DFT results

HSE06 run on Sc2AlN3 [P-3m1], -1.2% uniaxial strain along [0001] finished: calculated min. direct gap = 3.025 eV
BLYP run on Co2NiSi6 [I4/mmm], +1% uniaxial strain along [100] finished: electronic DOS in a window of about ±0.2 eV centered on the Fermi energy = 0.261 states/eV per atom
PBE+U run on KLuMn2F8 [I422] finished: highest spin moment of any atom = 4.670 μ_B
PBE run on CsCdClI2 [Pmmm], +0.5% biaxial strain in the (010) plane (remark: doubtful) finished: directional harmonic mean hole mass ⟨1/m_h*⟩⁻¹ = 0.639 m0